Computed values

KBa3Nb4O12 (P4/mmm), neutral Nb interstitial, 40-atom cell, from the pure elements by SG4 (remark: doubtful: it includes the strain energy of another functional's geometry) => defect formation enthalpy ΔHf 6.22 eV
BaPt4Pd8 (C2/m), point defect Pt_Pd^{0} (14-fold site), 26-atom host supercell, chemical potentials taken from the elemental phases by rMS-RPBEl (remark: doubtful: it includes the strain energy of another functional's geometry) => defect formation enthalpy ΔHf 0.19 eV
Ti5VAu2 (P-4m2), point defect Va_V^{0}, 32-atom host supercell, chemical potentials taken from the elemental phases by SevenNet-l3i5 (machine-learned potential) => defect formation enthalpy ΔHf 0.97 eV
ordered Mg0.25Zn0.75O (P21/m), point defect Va_O^{0} (next to 6 Zn), 32-atom host supercell, chemical potentials taken from the elemental phases by MACE-MPA-0 (machine-learned potential) => defect formation enthalpy ΔHf 4.54 eV
Cd4ZnSe4Te (Cm), point defect Te_i^{0}, 30-atom host supercell, chemical potentials taken from the elemental phases by PET-OMAD-S (machine-learned potential) => defect formation enthalpy ΔHf 1.83 eV
Ti3Ge (Pm-3n), point defect Va_Ge^{0}, supercell of 32 atoms, under germanium-rich conditions by PET-OMAD-S (machine-learned potential) => defect formation enthalpy ΔHf 4.23 eV
TaNb5C3 (R3), point defect Va_Ta^{0}, 36-atom host supercell, chemical potentials taken from the elemental phases by r2SCAN+SOC (remark: doubtful: it includes the strain energy of another functional's geometry) => defect formation enthalpy ΔHf 5.33 eV
AuAg5Te8 (I-4), point defect Au_i^{0}, 28-atom host supercell, chemical potentials taken from the elemental phases by TM (remark: doubtful: it includes the strain energy of another functional's geometry) => defect formation enthalpy ΔHf 0.47 eV
ordered ZnS0.6Te0.4 (Cm), point defect Te_Zn^{0} (site 2 of 5), 30-atom host supercell, chemical potentials taken from the elemental phases by r2SCAN+D4+SOC (remark: doubtful: it includes the strain energy of another functional's geometry) => defect formation enthalpy ΔHf 3.15 eV
WMo3Se5Te3 (Pm), neutral Mo vacancy (site 2 of 3), 24-atom cell, from the pure elements by HSE06 hybrid DFT (remark: doubtful: it includes the strain energy of another functional's geometry) => defect formation enthalpy ΔHf 4.42 eV
vesignieite (BaH2Cu3V2O10) (C2/m), neutral vanadium-on-Cu antisite defect (2-fold site), 36-atom host supercell, chemical potentials taken from the elemental phases by HSE06 hybrid DFT (remark: not the ground state; doubtful: it includes the strain energy of another functional's geometry) => defect formation enthalpy ΔHf -3.92 eV
RhCo5Pt2 (I4/mmm), point defect Va_Rh^{0}, 32-atom host supercell, chemical potentials taken from the elemental phases by MACE-MPA-0 (machine-learned potential) => defect formation enthalpy ΔHf 1.61 eV